First-principles data

Formula  Space group  Theory  Radius of the exciton by the Wannier-Mott model [Å]  Binding energy of the exciton by the Wannier-Mott model [eV]
Au1 O1 Rb1  I4/mmm, no. 139  the Wannier-Mott model (on r²SCAN's masses and permittivity)  4.8  0.412